Calculated properties

atomic oxygen incorporated interstitially just below the (100)-oriented Rh surface, the most weakly bound atom of an adsorbed layer of 5.2 O atoms/nm² (3 per cell), with the others left on the surface, most stable site 2.15 to 4.3 Å deep / r2SCAN+rVV10 on rescaled rev-vdW-DF2 geometries (remark: the same calculation in rev-vdW-DF2 missed its lab check on pure metals; metastable, as a structure with another adatom moved lies lower) / relative energy (on-surface oxygen taken as zero): 3.28 eV
subsurface interstitial O under the Si-terminated ZrSi2(021) surface, axes c < a < b, the most weakly bound atom of an adsorbed layer of 9.8 O atoms/nm² (6 per cell), with the others left on the surface, most stable site up to 2.58 Å deep / r2SCAN+rVV10 on rescaled rev-vdW-DF2 geometries (remark: the same calculation in rev-vdW-DF2 missed its lab check on pure metals; metastable, as a structure with a displaced host atom lies lower) / relative energy (on-surface oxygen taken as zero): 0.57 eV
subsurface interstitial O under the N-terminated ε-TaN(10-11) surface, the most weakly bound atom of an adsorbed layer of 4.8 O atoms/nm² (4 per cell), with the others left on the surface, most stable site up to 2.15 Å deep / RPBE on rescaled rev-vdW-DF2 geometries (remark: the same calculation in rev-vdW-DF2 missed its lab check on pure metals; metastable, as a structure with another adatom moved lies lower) / relative energy (on-surface oxygen taken as zero): 1.73 eV
subsurface interstitial O under the Si/Ti-terminated Ti5Si3(0001) surface, the most weakly bound atom of an adsorbed layer of 10.4 O atoms/nm² (5 per cell), with the others left on the surface, most stable site 2.15 to 4.3 Å deep / rev-vdW-DF2 (remark: this method missed its lab check on pure metals; reference state: metastable, as a structure with one of the layer's atoms under the surface lies lower) / relative energy (on-surface oxygen taken as zero): -2.30 eV
subsurface oxygen occupying an interstitial position in Al-terminated NiAl(100), the most weakly bound atom of an adsorbed layer of 4.5 O atoms/nm² (3 per cell), with the others left on the surface, most stable site 2.15 to 4.3 Å deep / r2SCAN+rVV10 on rescaled rev-vdW-DF2 geometries (remark: the same calculation in rev-vdW-DF2 missed its lab check on pure metals; the layer reconstructs the surface, and other reconstructions may be lower; metastable, as a structure with a displaced host atom lies lower) / relative energy (on-surface oxygen taken as zero): 3.32 eV
subsurface interstitial O under the ferromagnetic Ni(111) surface, the most weakly bound atom of an adsorbed layer of 4.2 O atoms/nm² (2 per cell), with the others left on the surface, most stable site 2.15 to 4.3 Å deep / RPBE on rescaled rev-vdW-DF2 geometries (remark: the same calculation in rev-vdW-DF2 missed its lab check on pure metals) / relative energy (on-surface oxygen taken as zero): 2.75 eV
atomic oxygen incorporated interstitially just below the (0001)-oriented Ru surface, the most weakly bound atom of an adsorbed layer of 15.7 O atoms/nm² (9 per cell), with the others left on the surface, most stable site 2.15 to 4.3 Å deep / BEEF-vdW on rescaled rev-vdW-DF2 geometries (remark: the same calculation in rev-vdW-DF2 missed its lab check on pure metals) / relative energy (on-surface oxygen taken as zero): 2.72 eV
atomic oxygen incorporated interstitially just below the (111)-oriented Pd surface, the most weakly bound atom of an adsorbed layer of 10.1 O atoms/nm² (6 per cell), with the others left on the surface, most stable site 2.15 to 4.3 Å deep / RPBE on rescaled rev-vdW-DF2 geometries (remark: the same calculation in rev-vdW-DF2 missed its lab check on pure metals) / relative energy (on-surface oxygen taken as zero): 0.63 eV